At the PBEsol level, V<sub>3</sub>Cu (No. 65) (at p = 5 GPa) shows a mean atomic volume of 12 Å³/atom.
According to PBEsol, CsRbAs<sub>2</sub>F<sub>8</sub> (No. 5) has a mean atomic volume of 20 Å³/atom.
According to HSE06, CGe<sub>2</sub>Si<sub>5</sub> (No. 25) has a mean atomic volume of 18 Å³/atom.
According to r2SCAN, Mg<sub>4</sub>GeTe<sub>3</sub>S<sub>2</sub> (No. 8) has a mean atomic volume of 24 Å³/atom.
According to PBEsol, AuCuSb (F-43m) has a mean atomic volume of 20 Å³/atom.
According to LDA, InGaAl2Sb2As2 (#8) has a mean atomic volume of 27 Å³/atom.
According to r²SCAN+SOC, W<sub>3</sub>Ta<sub>2</sub>C<sub>5</sub> (No. 187) has a mean atomic volume of 11 Å³/atom.
At the PET-MAD-S 1.6+D3(BJ) (machine-learned potential) level, HfZrRh<sub>2</sub>Sb<sub>2</sub> (No. 160) shows a mean atomic volume of 20 Å³/atom.